At the DD-RSH-CAM level, Sc_Mo in 2H-molybdenum diselenide (space group P63/mmc, #194) (remark: this method missed its lab check) shows a highest stable charge of 0.00 e.